First-principles data

Compound & Symmetry & System & Functional & Wavenumber of the lowest-lying optical phonon at the Brillouin zone centre (negative if imaginary) [cm-1] \\
\hline
orthorhombic InGa$_2$Sb$_3$ & #36 & - & SevenNet-l3i5 (machine-learned potential) & 38.42 \\
rhombohedral ordered AlTe$_{0.5}$Se$_{0.5}$ & #160 & - & revPBE+D3(BJ) & 55.26 \\
zinc blende GaN & #216 & (110) plane strained biaxially by +2.4%, remaining dimensions unchanged & GFN1-xTB (tight binding) & 374.3 \\
tetragonal Ni$_2$PtPd & #139 & - & EAM (force field) & 113.0 \\
CoRuSi2 & P4mm & - & PET-OMat-S (machine-learned potential) & 148.6 \\
tetragonal Co$_4$BC & #97 & - & PET-OMat-S (machine-learned potential) & -29.36 \\
In2GaAs3 & P3m1 & +4.5% biaxial strain in the (0001) plane, other dimensions held & DFT-PBEsol & 41.09 \\
sulvanite-type Cu$_3$TaTe$_4$ & - & - & PET-OMat-S (machine-learned potential) & 55.19 \\
wurtzite HgSe & - & at the lattice parameters of CdSe & DFT (LDA) & 24.29 \\
InGaSb2 & P3m1 & - & PET-OMAD-S (machine-learned potential) & 28.50 \\
orthorhombic Ti$_3$Mo$_5$N$_8$ & #25 & - & PET-MAD-S 1.6 (machine-learned potential) & 128.6 \\
GaAlN2 & P3m1 & -1.5% biaxial strain in the (0001) plane & DFT-PBEsol & 177.3 \\
CuPt-ordered Ga$_{0.5}$Al$_{0.5}$As & - & uniaxial strain ∥ [0001]: -1.5% & SevenNet-l3i5 (machine-learned potential) & 68.25 \\
cubic Mo$_6$GaAs & #200 & - & PET-OMAD-S (machine-learned potential) & 133.3 \\
orthorhombic Ru$_2$NiSi$_6$ & #71 & - & MACE-MPA-0 (machine-learned potential) & 84.88 \\
rhombohedral GaBNSb & #160 & - & SevenNet-0 (machine-learned potential) & 66.07 \\